## monoclinic hafnium dioxide (P21/c), tantalum interstitial defect, spin magnetic moments of 1 and 0 μB in charge states +4 and +3, respectively
HISS results
remark: the spin is unsure; an unsure charge correction; this method missed its lab check
trap level Et − Ev (4+/3+): 3.71 eV
trap depth Ec − Et (4+/3+): 2.87 eV

## ordered Ga0.125Al0.875N (Cm), gallium-site phosphorus, ordered alloy
DFT-HSE06 results
remark: the host's gap may be too narrow
trap level Et − Ev (2+/0): 3.97 eV
trap depth Ec − Et (2+/0): 1.26 eV

## single Y atom adsorbed on a suspended h-BN monolayer
rev-vdW-DF2 results
remark: the electrons may not be bound; such values missed their lab check
acceptor ionization energy (0/-): 4.31 eV
charge-state transition energy E(0/-1) on the absolute vacuum scale: -1.66 eV

## IGZO (InGaZnO4) (P2/m), gallium-site iridium, cation-ordered structure, total magnetic moment 1 μB for q = +3 and 0 μB for q = +2
DFT-HSE06 results
trap level Et − Ev (3+/2+): 0.07 eV
trap depth Ec − Et (3+/2+): 2.95 eV

## theta-aluminium oxide, aluminum-site hafnium, most favourable atomic arrangement for each defect charge
DFT-HSE06 results
remark: not checked against measurements
trap level Et − Ev (+/0): 5.66 eV
pressure coefficient of the energy separation from the VBM up to the (+1/0) level: 6 meV/GPa
shift per unit pressure of the (+1/0) trap depth measured from the conduction band edge, EC − ET: 40 meV/GPa

## Ti substituting for Mo in free-standing monolayer 2H-MoTe2
rev-vdW-DF2 results
remark: such values missed their lab check
trap level Et − Ev (+/0): -0.19 eV
donor ionization energy (+/0): 1.29 eV
charge-state transition energy E(+1/0) on the absolute vacuum scale: -5.27 eV
acceptor ionization energy (0/-): 0.41 eV
trap depth Ec − Et (0/-): 0.70 eV
charge-state transition energy E(0/-1) on the absolute vacuum scale: -4.67 eV

## an adatom of Si on free-standing monolayer 2H-MoSe2
dielectric-dependent range-separated hybrid r2SCAN results
remark: the same atoms are lower as another defect; such values missed their lab check
trap level Et − Ev (+/0): 1.12 eV
donor ionization energy (+/0): 1.32 eV
charge-state transition energy E(+1/0) on the absolute vacuum scale: -4.87 eV

## 1T-hafnium disulphide, tantalum interstitial defect
DFT-HSE06 results
remark: a lower state may be missing; not converged with the cell's size; spin-orbit coupling matters here, and is left out; a less sure level; less sure for a partly filled d or f shell; this method missed its lab check
trap level Et − Ev (4+/3+): 0.60 eV
trap depth Ec − Et (4+/3+): 1.24 eV

## Al7BN8 (Cm), boron-site indium, ordered alloy
r2SCAN with HSE06 band edges results
remark: a charge may not be stable; the carriers may be the host's own; the host's gap may be too narrow
trap level Et − Ev (0/2-): 4.84 eV
trap depth Ec − Et (0/2-): 0.25 eV

## sinoite (disilicon dinitride oxide), silicon-site yttrium
r2SCAN with HSE06 band edges + a polaron self-interaction correction results
remark: less sure for a partly filled d or f shell; the host's gap may be too narrow; the carriers probably lie mostly on the host's atoms; this method missed its lab check
acceptor ionization energy (0/-): 1.63 eV
trap depth Ec − Et (0/-): 4.98 eV

## 4H-SiC (P63mc), Au on C's site, on the 2b site with 4 Si neighbours at a mean 1.88 Å
DFT-HSE06 results
remark: spin-orbit coupling matters here, and is left out; less sure for a partly filled d or f shell; the host's gap may be too narrow
trap level Et − Ev (3+/2+): 1.08 eV
trap depth Ec − Et (3+/2+): 2.06 eV
trap level Et − Ev (2+/+): 1.57 eV
trap depth Ec − Et (2+/+): 1.57 eV
trap level Et − Ev (+/0): 2.27 eV
donor ionization energy (+/0): 0.87 eV

## germanium (Ge), substitutional iron, spin magnetic moments of 5 and 4 μB in charge states -1 and -2, respectively
DFT-HSE06 results
trap level Et − Ev (-/2-): 0.49 eV
trap depth Ec − Et (-/2-): 0.30 eV
measured: Ge (Fd-3m): defect level above the valence band = 0.47 eV (for Fe, double acceptor, second ionization), defect level below the conduction band = 0.27 eV (for Fe, second level of double acceptor)

## beta-silicon nitride, silicon-site iridium, most favourable atomic arrangement for each defect charge
DFT-HSE06 results
remark: the spin is unsure; not checked against measurements
acceptor ionization energy (0/-): 2.76 eV
pressure coefficient of the energy separation from the VBM up to the (0/-1) level: 15 meV/GPa
shift per unit pressure of the (0/-1) trap depth measured from the conduction band edge, EC − ET: -1 meV/GPa

## Al3N4Y (Cm), nitrogen-site oxygen, ordered alloy, 2a site coordinated by 2 Al and 2 Y at an average distance of 1.99 Å
DD-RSH-CAM results
remark: a lower state may be missing; this method missed its lab check
trap level Et − Ev (+/-): 3.92 eV
trap depth Ec − Et (+/-): 0.35 eV

## zirconium oxide (ZrO2) (Pca21), oxygen-site boron, site 4a, local environment Zr: 4, O: 3, mean bond length at the site 2.35 Å
DD-RSH-CAM results
trap level Et − Ev (3+/+): 4.67 eV
trap depth Ec − Et (3+/+): 1.80 eV

## diamond cubic Si (Fd-3m), interstitial Cd, net spin 1 μB at charge +1 and 0 μB at charge 0, in a metastable form at charge +1
DFT-r2SCAN results
remark: one charge is never the lowest (negative U); one charge would lose its carrier to a band; this method missed its lab check
trap level Et − Ev (+/0): -0.13 eV
donor ionization energy (+/0): 0.91 eV

## CuAu-ordered GaAlAs2 (P-4m2), Te on As's site, an ordered alloy
DD-RSH-CAM results
remark: a charge may not be stable; this method missed its lab check
trap level Et − Ev (+/-): 2.01 eV
trap depth Ec − Et (+/-): 0.02 eV

## 2H-tungsten disulphide (P63/mmc), fluorine interstitial defect
HSE06 + a hydrogenic model with r2SCAN's band mass results
remark: a lower state may be missing; this method missed its lab check
acceptor ionization energy (0/-): 0.09 eV
trap depth Ec − Et (0/-): 1.50 eV

## freestanding 2H-phase WSe2 monolayer with one Se atom replaced by Cl under 2% in-plane biaxial tension
dielectric-dependent range-separated hybrid r2SCAN results
remark: depends on the cell's size; such values missed their lab check
trap level Et − Ev (+/0): 1.52 eV
donor ionization energy (+/0): 0.76 eV
charge-state transition energy E(+1/0) on the absolute vacuum scale: -4.32 eV

## 2H-molybdenum(IV) sulfide (P63/mmc), molybdenum-site scandium
G0W0@r2SCAN + r2SCAN+rVV10 relaxation energies results
remark: less sure for a partly filled d or f shell; a charge may not be stable; an unsure finite-size correction; a doubtful quasiparticle; not converged with the cell's size; not checked against measurements
trap level Et − Ev (2-/3-): 1.53 eV

## zinc-blende GaAs (F-43m), interstitial Si
G0W0@r2SCAN + r2SCAN relaxation energies results
remark: a lower state may be missing; the guest may have taken a host atom's site; spin-orbit coupling matters here, and is left out; not converged with the cell's size; not checked against measurements
trap level Et − Ev (2+/0): 0.95 eV

## tantalum(V) nitride (Ta3N5) (Cmcm), tantalum-site gallium, 8f position, CN = 6 (N), average neighbour distance 2.09 Å
DFT-HSE06 results
trap level Et − Ev (2+/+): 0.97 eV
trap depth Ec − Et (2+/+): 1.30 eV

## quartz (silicon dioxide) (P3221), silicon-site osmium, spin magnetic moments of 3 and 2 μB in charge states -1 and -2, respectively, metastable in charge state -1
HISS results
remark: this method missed its lab check
trap level Et − Ev (-/2-): 6.21 eV
trap depth Ec − Et (-/2-): 2.77 eV

## MgO (Fm-3m), C on O's site
r2SCAN with HSE06 band edges results
remark: an unsure finite-size correction; the host's gap may be too narrow
trap level Et − Ev (4+/+): 1.56 eV
trap depth Ec − Et (4+/+): 4.98 eV